Calculated properties

monoclinic Tl$_2$TeSeO$_6$F$_2$ (Pm) by PBEsol (remark: doubtful: the cell and its end members may not have kept one structure) -> E$_{mix}$ (ref. TlSeO$_3$F and TlTeO$_3$F, both P21/m) -0.590 meV atom⁻¹